[harmonic transition-state theory on r2SCAN+rVV10//rev-vdW-DF2] reaction Rh(acac)(cod)* → Rh(acac)* + cod* on Rh(111) precovered with 7.6 O per nm², 1.57 nm² cell, acac: acetylacetonate, cod: 1,5-cyclooctadiene (remark: the same calculation in rev-vdW-DF2 missed its lab check on clean surfaces' barriers; the layer rearranges into a higher form than its reference, and a lower one may exist; the layer has a lower arrangement that the search missed; the search may have missed a lower arrangement of the layer; only an estimate, as no saddle converged; the slab's lower magnetic state isn't used; may be too fast, as any rise to the separated fragments isn't counted): log10 k_fwd (s⁻¹) at 200 °C = -2.9, log10 k_fwd (s⁻¹) at 300 °C = 0.0, log10 k_fwd (s⁻¹) at 400 °C = 2.1
[r²SCAN] hexagonal La2O3 (P-3m1), N on O's site, net spin 1 μB at charge +2 and 0 μB at charge +1 (remark: one charge is never the lowest (negative U); the host also self-traps holes; such barriers missed their lab check, and real ones can be far lower): E_b (Marcus), hole capture, q = +1 = 0.00 eV
[rev-vdW-DF2] a single N adatom on bare WC(0001), ending in W (remark: the same calculation in r2SCAN+rVV10 missed its lab check on barriers): activation energy for adatom hopping along the easiest direction = 1.052 eV
[HISS] vacancy on an O site with H incorporated, near the interface of Al2O3 on In0.5Ga0.5As(001) with As termination, 5.2 Å into the amorphous Al2O3 from interface 1, the upper As-terminated (001) face of In0.5Ga0.5As against Al2O3 (remark: one site in one model; not checked against measurements): hydrogen binding energy (positive when bound, relative to the free atom) for a charge-conserving reaction at q = +1 = 3.58 eV
[r2SCAN with semicore states] amorphous In-Ga oxide (In:Ga = 3:1), O atom (bonded to 4 In at 2.06 to 2.24 Å), defect-free, quenched sample 7 (remark: such values missed their lab check; a learned potential made the glass): oxygen-17 quadrupolar coupling C_Q = -2.08 MHz
[optB88-vdW on rev-vdW-DF2 geometries] bare RuAl(110), ordered monolayer of the thiol C11H22S (R-SH → RS* + ½ H2, R = undec-10-enyl) (remark: not checked against measurements; r2SCAN+rVV10's magnetism here may be an artefact; a small difference, which magnifies errors): differential reaction energy per molecule from 3.19 to 3.99 molecules/nm² (negative = favorable) = -3.9 eV, differential reaction energy per molecule from 3.99 to 5.32 molecules/nm² (negative = favorable) = -2.6 eV
[PBEsol] antipolar orthorhombic (Pbca) ZrO2 co-doped with 6.25 cat.% Ba and 12.5 cat.% Ta, stress-free, one quasi-random Zr26Ta4Ba2O64 cell (remark: not checked against measurements): shortest pseudocubic lattice parameter = 5.053 angstrom, intermediate pseudocubic lattice parameter = 5.101 angstrom, max(a_pc, b_pc, c_pc) = 5.276 angstrom
[PBEsol] α-cristobalite SiO2(101) with 4.9 single silanols per nm², band of the rock of CH3 bonded to N (the 3rd highest in wavenumber of 4 such; 5 modes per cell) at the reacting site after the step O-SiMe3* + SiH(NMe2)3 → O-SiH(NMe2)2* + SiMe3(NMe2) (earlier: SiMe3(NMe2) binds at O-H and loses NMe2 as HNMe2), 1.6 nm² cell (remark: not checked against measurements; the product may have lower forms): surface-normal component of the infrared intensity per cell = 79 km/mol
[rev-vdW-DF2] bilayer of MoSiGeN4 (N-Ge-N-Mo-N-Si-N from the bottom) on MoSiGeN4 (N-Si-N-Mo-N-Ge-N from the bottom) in AbBcBbA CbBaBbC stacking, sites lettered from the bottom, anions in capitals (remark: not checked against measurements): absolute VBM position (referenced to the vacuum above) = -5.312 eV, CB edge position vs. top vacuum level = -4.060 eV
[PBEsol on HSE06 geometries] gallium nitride (GaN), V_N–Mn_Ga center, charge +1, spin 2, about Cs symmetry, nucleus: Ga with 4 N at 1.94 to 1.98 Å, 3.19 Å from the atom with the most spin, mean of 2 alike (remark: the isotropic part lacks core polarization): ⁶⁹Ga isotropic hyperfine coupling = 19.8 MHz, b(⁶⁹Ga) (axial hf term, A∥ = a + 2b) = 1.48 MHz
[PBEsol] tetragonal P42/nmc ZrO2 with Nd substituting 6.25% of the cation sites and charge-compensating vacancies on 1.56% of the O sites, clamped to the polar phase's (111) plane at +2% biaxial strain, in its own lowest orientation, one quasi-random Zr30Nd2O63 cell (remark: the same calculation in r2SCAN+rVV10 missed its lab check; the tetragonal cell is distorted, and is tetragonal only on average; linear only in small fields): mean static relative permittivity at constant strain = 39.0, out-of-plane static dielectric constant (constant strain, fourfold axis ~55° from the surface normal) = 29.0, lowest principal static dielectric constant at constant strain = 22.5, intermediate principal static dielectric constant at constant strain = 34.6, maximum principal static dielectric constant, strain-clamped = 59.9
[ωB97X-D3(BJ)] gaseous Ru(OC6H5)(cyclo[CHCHCHCHN]): permanent electric dipole moment (μ) = 1.27 D
[rev-vdW-DF2] elementary step *ScCl3 → *ScCl2 + *Cl over Sc/Si-terminated ScSi(010) (lattice parameters ordered c < a < b) (remark: this method missed its lab check): activation barrier relative to the adsorbed reactant = 0.79 eV, energy of the activated complex relative to the reactant in the gas phase = -3.20 eV
[PBEsol] bare Ru(0001), band of the Si-F stretch of F bonded to Ru and Si (mixed with the Si-F stretch of F bonded to Si; one mode per cell) at the reacting site before the step F* + SiF3* → SiF4 (earlier: SiF4 dissociates at its bond to F), 1.0 nm² cell (remark: such values missed their lab check in r2SCAN+rVV10): ν̃_harm = 694 1/cm
[HSE06-D3(BJ)//r2SCAN+rVV10] AlF3 (amorphous), reaction Al* + NH3(g) → Al(NH3)* at a top Al atom (originally bonded to 5 F), 1.39 nm² cell (remark: not checked against measurements; a state may be metastable; one site of one small amorphous model): reaction energy for uptake of the ligand = -1.35 eV
[PBEsol] Ge(100)-(2×1), with one H on each dimer atom, band of the Hf-N stretch of N bonded to two C and Hf (mixed with the N-C stretch of CH2 bonded to C and N; the lower in wavenumber of 2 such; one mode per cell) at the reacting site after the step Ge-H* + Hf(NEtMe)4 → Ge-Hf(NEtMe)3* + HNEtMe, 1.3 nm² cell (remark: not checked against measurements; the product may have lower forms; rough, from few k-points): IR band intensity per simulation cell (sum over both field directions parallel to the surface) = 22 km/mol
[ωB97M-V/SMD//B3LYP-D4] the second transition state in the aqueous cleavage of the Si-Si bond of SiH2(SiH3)-SiH3 (a cluster model of silicon) by F⁻, 4 further explicit waters, etchant at 1 mol/L, associative path; at this point: Si-O forms and Si-Si breaks: Si–Si(leaving group) Wiberg bond index = 0.03, q_IAO(central Si) = 0.88 e, q_IAO(leaving Si) = -0.26 e
[HSE06] α-Al2O3 (R-3c), Hf on Al's site next to Mg on Al's site, charge -1, spin 1/2, about C3 symmetry, nucleus: Al with 6 O at 1.86 to 1.99 Å, 3.73 Å from the atom with the most spin: aluminum-27 nuclear quadrupole coupling eQV_zz/h = 2.70 MHz, asymmetry of the EFG tensor = 0.00, net unpaired spin inside the atomic Voronoi polyhedron = 0.013 electrons, p contribution to the site's PAW-sphere spin magnetisation = 0.001 electrons, d-projected spin magnetization within the atom's PAW sphere = 0.001 electrons
[r2SCAN on HSE06 geometries] monoclinic ZrO2 (P21/c), Cl on O's site next to a vacancy of O, charge 0, spin 1/2, on the O site with 3 Zr at a mean 2.09 Å and the O site with 3 Zr at a mean 2.09 Å, about C1 symmetry, nucleus: Zr with 6 O at 2.03 to 2.32 Å, 4.01 Å from the atom with the most spin (remark: hardly checked against measurements for such a metal; much of the isotropic part may be the PAW potential's error; the isotropic part is numerically unsure by about 3 MHz; the orbital term is left out, and may be large; the isotropic part lacks core polarization; in a test radical the isotropic part was over 25% off the all-electron value): isotropic component of the ⁹¹Zr hyperfine tensor = 14.9 MHz
[transition-state theory on RPBE//r2SCAN+rVV10] otherwise H-covered diamond(110), reaction H(g) + CH3* → CH4(g) (abstraction by a radical) at a surface C atom, a neighbouring C bears H, 1.07 nm² cell (remark: r2SCAN+rVV10 missed its lab check on barriers): log10(rate/s⁻¹) per free site from the gas at 1 Torr, 700 °C = 1.2, log10(rate/s⁻¹) per free site from the gas at 1 Torr, 900 °C = 1.9, log10(rate/s⁻¹) per free site from the gas at 1 Torr, 1100 °C = 2.4
[ωB97X-D3(BJ)] gas-phase oxidative addition of HF to Rh(acac) to give RhH(acac)F, acac: acetylacetonate: r(F-H) for the reacting bond of reactant 2 = 0.93 angstrom, Mayer bond order of the second reactant's reacting fluorine–hydrogen bond = 0.97, q(F) (Hirshfeld, second reactant) = -0.22 e
[harmonic transition-state theory on r2SCAN+rVV10//rev-vdW-DF2] Ti(CH3)Cl3* → TiCl3* + CH3* on Al-terminated Al3Ti(110) (remark: the same calculation in rev-vdW-DF2 missed its lab check on barriers; may include the slab's own magnetism; the program warned about an electronic state): common logarithm of the rate constant of the back reaction in s⁻¹ per site, at 300 °C and unit coverages = 10.0
[rev-vdW-DF2] Ir(C2H4)2(acac)* → Ir(C2H4)2* + acac* on Ir(100), acac: acetylacetonate (remark: it probably has a faster way to split; DFT didn't follow the whole path): iridium-oxygen distance in the activated complex (bond being broken) = 2.42 angstrom, magnitude of the imaginary frequency at the transition state in the rigid-slab approximation = 72 1/cm, net Bader charge on the adsorbate in the activated complex = -0.33 e, ΔE_ZPE‡ for the forward reaction = -0.06 eV
[rev-vdW-DF2] AlCl3 on aluminum-terminated D0₂₃-structured ZrAl3(110): d(Al_ads–Zr_surf), shortest = 2.85 angstrom, shortest bond from adsorbate Al to surface Al = 2.92 angstrom, d(Cl_ads–Al_surf), shortest = 2.36 angstrom, maximum Al–Cl bond distance in the adsorbate = 2.38 angstrom